MS-PBEl gives the neutral point defect C_Al in Hf₂TaAlC₃ in R3m, #160 (28-atom supercell, referenced to the pure elements) (remark: doubtful: it includes the strain energy of another functional's geometry) a formation energy E_f of 3.55 eV.